{"formula": "Rb2NaSrCl5", "sg": "Cmc2_1, No. 36", "xc": "r2SCAN with spin–orbit coupling", "valence spin splitting [meV]": 9, "valence spin splitting coefficient α [eV Å]": 0.07, "conduction spin splitting [meV]": 0.00}
{"formula": "YbUSi2O7", "sg": "C2, No. 5", "xc": "r2SCAN+U", "sizes of spin moments (with spin-orbit coupling, Yb) [μB]": 0.33, "sizes of spin moments (with spin-orbit coupling, U) [μB]": 1.92, "net spin moment (with spin-orbit coupling) [μB per formula unit]": 1.99}
{"formula": "CaRuRh2Ga4", "sg": "R-3m, No. 166", "xc": "DFT-r2SCAN", "quadrupole coupling size (Ru) [MHz]": 29.3, "highest NQR line (Ru) [MHz]": 8.80, "field gradient Vzz (Rh) [×10²¹ V/m²]": -1.81, "field gradient's asymmetry (Rh)": 0.00}
{"formula": "NdZn5", "sg": "P6/mmm, No. 191", "xc": "DFT-r2SCAN", "mean Bader charge (Nd) [e]": 1.43, "mean Bader charge (Zn) [e]": -0.29}